Computed values

compound; symmetry; case; method; lattice constant a [Å]; lattice constant b [Å]; lattice constant c [Å]; density [g/cm³]; mean distance to the nearest neighbour [Å]; shortest distance from Ir to its first shell of neighbours [Å]
Ru2IrNi; Pmm2, no. 25; under uniaxial strain of +1.5% in the [100] direction; DFT-PBEsol; 2.724; 4.178; 4.561; 14.49; 2.569; 2.557